Simulation summary

crystal & method & remark & activation barrier from the adsorbed reactant [eV] & energy of the transition state relative to the gas-phase reactant [eV] \\
\hline
the reaction CO* → C* + O* on Co/Si-terminated CoSi2(110) & RPBE//rev-vdW-DF2 & a much lower path may exist & 2.39 & 1.00 \\